With HISS, we obtain for a Si dangling bond (backed by three Si, a centre of the Pb family) near the interface of SiO₂ on Si₀.₇₅Ge₀.₂₅(110) strained to the silicon lattice (0.7 Å into the Si0.75Ge0.25 from interface 2, total charge +1, reaction: Si-H + H on an anion → bare Si + H2) (remark: one path at one site in one model; the H2 is bound to the site; an end point may not be fully relaxed; the same calculation in HSE06 missed its lab check) a reactant-state energy relative to the separated neutral dangling bond, H₂ gas molecule and hole at the top of the Si₀.₇₅Ge₀.₂₅ valence band of -0.59 eV, a transition state (TS) energy with the zero set at the non-interacting neutral dangling bond, gas-phase H₂ and Si₀.₇₅Ge₀.₂₅ valence-band-edge hole of 0.03 eV and an energy of the final state with respect to the bare neutral dangling bond, a free H₂ molecule and a hole at the Si₀.₇₅Ge₀.₂₅ valence band maximum of -0.12 eV.